DFT results

* rhombohedral NaNCO (#160): DFT (PBE) calculated E_g^dir 4.749 eV